Computed values

At the RPA, on RPBE's structures level, Pt₄Fe(001) (I4/m, no. 87) (sites: 1) shows an adsorption energy of C in the RPA of 0.95 eV, an adsorption energy of O in the RPA of 1.02 eV and an adsorption energy of C less that of O in the RPA of -0.07 eV.